Simulation summary

[PET-OMAD-S (machine-learned potential)] PbCdSe2 (space group R-3m): elastic stiffness constant C44 = 28.98 GPa, polycrystalline Poisson's ratio ν (Hill average) = 0.316, longitudinal sound velocity v_l (polycrystalline) = 3.364 km/s, transverse sound velocity v_t of the polycrystalline aggregate = 1.746 km/s, elastic-constant Debye temperature T_D = 198.4 K